First-principles data

Formula; Symmetry; Case; Theory; Result
rhombohedral Cs2BaW2O8; No. 166; -; DFT-PBEsol; magnetization M 0.00 μ_B/atom
tetragonal LuTcO5; No. 82; -; hybrid DFT (HSE06); calculated smallest direct band-gap energy Eg,dir 0.54 eV
Sc2OsIr; Fm-3m; (111) surface; DFT (r2SCAN); surface energy σ 2.46 J/m^2
LiAgI2; R-3m; -; r2SCAN+rVV10; magnetization M 0.00 μ_B/atom
hexagonal KIr3Ga2; No. 191; -; DFT (r2SCAN); formation energy per atom -0.11 eV/atom
monoclinic ordered Ge0.6Si0.4Te; No. 8; -; r2SCAN+D4; formation energy per atom 0.07 eV/atom
tetragonal LiBO2; No. 122; ion: Li, by: vacancy, directions: 3; rev-vdW-DF2 (on a learned potential's structures, which DFT didn't relax again where its forces were small, with any size correction from that potential's own relaxations); migration barrier Em for 3D Li diffusion by the vacancy mechanism 0.19 eV
orthorhombic CsB4CN3; No. 63; -; DFT (r2SCAN); magnetization M 0.00 μ_B/atom
[Ni(ZrF6)(pyrazine)2]_n (ε = +2%); -; -; the DFT code (rVV10); "pore-limiting diameter 3.17 Å; binding energy of xenon 49.0 kJ/mol"
Y2Ir3Si; P63/mmc; -; DFT-PBEsol; formation energy per atom -0.96 eV/atom
tetragonal NaPdGe; No. 129; -; r2SCAN+rVV10; volume per atom 20.4 Å³/atom
melilite-type Ca2ZnSi2O7; -; -; r2SCAN+rVV10; magnetization M 0.00 μ_B/atom